DFT results

Calculations on BaPd2Al (Pmmn) with DFT (r2SCAN) yield an interband imaginary permittivity ε″ at 0.5 eV of 38, an interband imaginary permittivity ε″ at 0.75 eV of 26, an interband imaginary permittivity ε″ at 1 eV of 26, an interband imaginary permittivity ε″ at 1.25 eV of 23, an interband imaginary permittivity ε″ at 1.5 eV of 24 and an interband imaginary permittivity ε″ at 2 eV of 10. Calculations on WMnAl2 (P4mm) with DFT (r2SCAN) yield an interband imaginary permittivity ε″ at 0.5 eV of 0.18, an interband imaginary permittivity ε″ at 0.75 eV of 0.60, an interband imaginary permittivity ε″ at 1 eV of 3.5, an interband imaginary permittivity ε″ at 1.25 eV of 7.6, an interband imaginary permittivity ε″ at 1.5 eV of 23 and an interband imaginary permittivity ε″ at 2 eV of 25.